Formula & Space group & Method & Highest Gamma-point phonon wavenumber of the calculated cell [cm⁻¹] \\
\hline
RbTaS3 & Amm2, No. 38 & MACE-MPA-0+D3(BJ) (machine-learned potential) & 482.3 \\